Calculated properties

Na₃Tl₄Bi₃ (Cmmm) by DFT-r2SCAN → volume 30 Å³ per atom
AgI₂ (P6̄m2) by DFT-PBE → volume 37 Å³ per atom